DFT results

1. Li3O4U [I4/mmm, #139], point defect V(U)⁰, 40-atom host supercell: DFT (PBEsol) net spin moment of the cell 1 μB
2. Cl4Cs2F2Se [I4/mmm, #139], point defect Sb(Se), 1-in-4 replacement: r2SCAN meta-GGA net spin moment of the cell 1 μB, largest spin moment on one atom 0.176 μB
3. In2Ge2O7 [Fd-3m], Co substituting for In, 1 in 8: r2SCAN+rVV10 net spin moment of the cell 4 μB, largest spin moment on one atom 2.980 μB
4. BrK5O2Pd [P4/mmm, #123], point defect K(i)⁰, 36-atom host supercell: r2SCAN meta-GGA net spin moment of the cell 1 μB, largest spin moment on one atom 0.023 μB
5. CaF6Mn [P312, #149], point defect Mn(i)⁰, 24-atom host supercell: r2SCAN meta-GGA net spin moment of the cell 16 μB, largest spin moment on one atom 4.117 μB
6. B6Co4O13 [I-43m, #217], point defect N(O) (4-fold site), 1-in-26 replacement: r2SCAN meta-GGA (remark: not the ground state; doubtful: the run may have ended in a false, metastable or unconverged electronic or spin state) net spin moment of the cell 25 μB, largest spin moment on one atom 2.643 μB
7. BaCa2MgSi2O8 [P-3], Na substituting for Ca, 1 in 6: PBEsol+SOC net spin moment of the cell 0.999 μB, largest spin moment on one atom 0.175 μB, largest orbital moment on one atom, in size 0.011 μB
8. BiTaO4 [P-1], Re substituting for Ta (site 1 of 2), 1 in 4: TASK net spin moment of the cell 2 μB, largest spin moment on one atom 1.743 μB
9. Fe4GaAl5 [P4/mmm], In substituting for Ga, 1 in 4: GAM (remark: doubtful) net spin moment of the cell 25.1 μB
10. BaBF5 [Pmn21], Si substituting for B, 1 in 4: r2SCAN meta-GGA net spin moment of the cell 1 μB, largest spin moment on one atom 0.159 μB
11. SSeSnZn, point defect In(Zn) in a sheet, 1-in-9 replacement: AM05 (remark: doubtful) net spin moment of the cell 0.500 μB, largest spin moment on one atom 0.075 μB
12. Mg4P6N12S [I-43m], Ag substituting for Mg, 25% Ag: DFT-LDA (remark: doubtful) net spin moment of the cell 0.000 μB, largest spin moment on one atom 0.000 μB